Simulation summary

GaN by DFT-PBEsol => density 6.106 g/cm³, mean distance to the nearest neighbour 1.946 Å, lattice constant a 3.184 Å, lattice constant c 5.187 Å, mean distance from the Ga site to its 4 nearest neighbours 1.948 Å; vs experiment: density = 6.1 g/cm³ (wurtzite, 300 K), a = 3.18, c = 5.166 Å (hexagonal)
Ge2Se3Sn4Te3 [P3m1, no. 156] by r2SCAN+rVV10 (remark: doubtful: the gap is so narrow that the bands may be crossed or inverted) => calculated band gap 0.14 eV
AlN4Sc2Y [C2, no. 5], (100)-plane biaxial strain: -0.75% by PET-MAD-S 1.6 (machine-learned potential) => energy relative to the unstrained cell 1.776 meV/atom, mean in-plane stress, positive in tension -3.408 GPa
As2KMg2Na [P4mm, no. 99] by HSE03 => calculated smallest direct gap 1.549 eV
monoclinic ZrO2 [P21/c] by SevenNet-0+D3(BJ) (machine-learned potential) => energy relative to the fluorite structure -49.34 meV/atom
N3TiW2 [P-6m2, no. 187] by DFT-PBE => density of states within about 0.2 eV of the Fermi level 0.372 states/eV per atom
Al5P4As [I-4], -3% biaxial strain in the (001) plane, other dimensions held by DFT-PBEsol => lowest optical phonon at the zone centre (negative if imaginary) 127.3 cm⁻¹, mean electronic relative permittivity 8.499, long-wavelength refractive index (mean over directions) 2.915
HgPb3Te4 [R3m, no. 160] by DFT-PBE => volume 44.8 Å³/atom